r2SCAN+DMFT at 600 K with no U on the anions, paramagnetic, from the conductivity under 0.5 eV run on rutile vanadium dioxide (P4₂/mnm), double counting: following, bands: r2scan, kelvin: 600, wavelength: 633 finished: plasma energy ħω_p from σ_1(ω) below 0.5 eV in dynamical mean-field theory = 3.63 eV
r2SCAN run on β-Si3N4 (P63/m) finished: crystal density = 3.20 g/cc, energy above the lowest-energy combination of other phases = -500 meV per atom, cohesive energy E_c = 6.02 eV atom⁻¹ [observed: density 3.2 g/cm³ (ceramic, hot-pressed, >95% Si3N4); Si3N4 (hexagonal): cohesive energy 5.93 eV per atom (atomization energy from thermochemical data at 298 K)]
r2SCAN run on CaPt2Si2 (I4/mmm) finished: cell volume per atom = 17.4 Å3/atom
strained cells' levels (r2SCAN, without spin-orbit coupling) run on monoclinic Ga₄Ge₃SiO₈N₄ (P2), temperature: 300, bands: hse06, carriers: electrons, doping: 19 finished: electron deformation potential = 8.8 eV
Boltzmann equation in r2SCAN+U run on orthorhombic CdVO₃ (Cmcm), temperature: 300 finished: mean fractional phonon linewidth ⟨Γ/ω⟩ at T = 300 K from r²SCAN+U = 5.5 %, proportion of κ_lat due to intermode phonon tunnelling at 300 K (Boltzmann transport, r²SCAN+U) = 8.79 %
HSE06 run on zinc blende cadmium selenide (F4̄3m) finished: calculated minimum vertical gap between the valence and conduction bands = 1.48 eV [observed: band gap 1.7 eV (zincblende, 300 K)]
r2SCAN+rVV10 run on Ti23MoN25Br12F11 (Pmm2) finished: bulk modulus B = 46 GPa
r2SCAN run on monoclinic Ba₆Hf₅TiO₁₈ (C2/m) finished: cell volume per atom = 14.3 Å3/atom
r2SCAN+U+rVV10 run on monoclinic strontium nickelate(111̄) (C2/m), no spin finished: E_surf = 1.13 J/m2
r2SCAN run on chalcopyrite cadmium germanium phosphide (I4̄2d), temperature: 300 finished: lattice thermal conductivity κ_L in the c direction at 300 K from the phonon BTE with the r2SCAN functional = 14.03 W/(m K) [observed: thermal conductivity 0.11 W/(cm K) (polycrystal, 298.2 K, n-type, stoichiometric)]
PBEsol, for the best-conducting or the mean polarisation run on monoclinic Cu₅S₂Cl₃ (C2), wavelength: 555, thickness: 200 finished: energy ħω_pl of the lowest plasma resonance (highest-conductivity or mean polarisation) = 1.68 eV
r2SCAN+rVV10 run on rhombohedral lutetium oxybromide (R3̄m), temperature: 300 finished: lattice thermal conductivity κ_L in the c direction at 300 K from the phonon BTE with the r2SCAN functional = 1.54 W/(m K)
r2SCAN run on rhombohedral ordered Cd₀.₂Zn₀.₈S (R3m) finished: net magnetization = 0.00 μ_B/atom
r2SCAN run on rhombohedral V₂CrMnSi (R3m) finished: modulus of rigidity = 133 GPa, Young's modulus (Y) = 308 GPa
r2SCAN+rVV10 run on orthorhombic KNaMg₂H₂F₄ (Cmmm) finished: net magnetization = 0.00 μ_B/atom
r2SCAN run on rhombohedral TiW₂C₃ (R3̄m) finished: calculated bandgap = 0.00 eV
r2SCAN run on L12 lanthanum tristannide(111) finished: E_surf = 0.51 J/m2
r2SCAN+rVV10 run on orthorhombic trifluorosulfonium tetrafluoroborate (Cmc2₁) finished: formation enthalpy = -2.37 eV atom⁻¹ [observed: (SF3)(BF4) (phase not stated): formation enthalpy -2025 kJ/mol (298 K)]
r2SCAN run on orthorhombic VRuRh₃Ir (Amm2) finished: ratio of the second-largest to the largest principal plasma energy = 0.94, flat-surface solar absorptance = 24 %, visible light transmittance of a film 10 nm thick = 7 %, quasi-static Q_LSPR (−ε_1/ε_2) at 633 nm = 0.44, R at 633 nm = 75 %, absolute reflectance anisotropy between polarizations at 633 nm = 1 points
HSE06 run on monoclinic K₃WN₃ (C2/m) finished: calculated minimum vertical gap between the valence and conduction bands = 2.24 eV
r2SCAN run on trigonal Rb₃KAu₄Zn₄ (P3̄m1) finished: formation enthalpy = -0.24 eV atom⁻¹
r2SCAN+rVV10 run on orthorhombic Lu₂PoS₂ (Immm) finished: bulk modulus B = 52 GPa
r2SCAN+rVV10 run on hexagonal NaCu₅S₃ (P6₃22) finished: modulus of rigidity = 27 GPa, Young's modulus (Y) = 70 GPa
r2SCAN run on rhombohedral Li₂CaAs (R3m) finished: crystal density = 2.53 g/cc, energy above the lowest-energy combination of other phases = 137 meV per atom, cohesive energy E_c = 2.81 eV atom⁻¹